Simulation summary

- RhCo₂Ni (Pmm2), +1.5% biaxial strain parallel to (001): DFT-LDA electronic density of states near the Fermi level (within about 0.2 eV) 1.123 states/eV per atom, average vF 2.701 10⁵ m/s, spin polarisation of the electronic states near the Fermi level -31.03 %, maximum spin magnetic moment on a single atom 1.693 μ_B, MAE (positive for easy axis) -0.048 meV atom⁻¹, magnetocrystalline anisotropy energy per unit volume (positive values favor an easy axis) -0.685 MJ/m³
- La₂InO₂ (I4/mmm), -0.8% biaxial strain parallel to (001): DFT-LDA electronic density of states near the Fermi level (within about 0.2 eV) 0.852 states/eV per atom
- RuPdSi (P4/nmm), at the lattice parameters of CoPdSi: HSE06 hybrid DFT electronic density of states near the Fermi level (within about 0.2 eV) 0.538 states/eV per atom
- Mg₄AuCu₂Ga (R3̄m): r2SCAN+SOC electronic density of states near the Fermi level (within about 0.2 eV) 0.260 states/eV per atom
- BaPdSn2 (Cmcm): rev-vdW-DF2 electronic density of states near the Fermi level (within about 0.2 eV) 0.555 states/eV per atom
- Sc₄Ag₂HgAl (R3̄m): DFT (PBEsol) electronic density of states near the Fermi level (within about 0.2 eV) 0.903 states/eV per atom, G_VRH 32.08 GPa, VRH-averaged elastic modulus E 85.93 GPa, stiffness matrix element C11 151.0 GPa, stiffness matrix element C12 65.27 GPa, stiffness matrix element C13 51.08 GPa
- YZn₂Ga₂ (P4/nmm): r2SCAN meta-GGA (remark: doubtful) electronic density of states near the Fermi level (within about 0.2 eV) 0.214 states/eV per atom
- HfPd7 (Fm-3m), at 3 GPa: optPBE-vdW electronic density of states near the Fermi level (within about 0.2 eV) 0.893 states/eV per atom, G_VRH 62.31 GPa, VRH-averaged elastic modulus E 167.9 GPa, stiffness matrix element C11 228.0 GPa, stiffness matrix element C12 160.7 GPa, stiffness matrix element C44 93.99 GPa